DFT results

formula, symmetry, functional, formation energy referenced to the Fm-3m phases of CaF2 and CdF2 [meV atom⁻¹]
CaCdF4, P4/mmm, HSE06 hybrid DFT, 1.368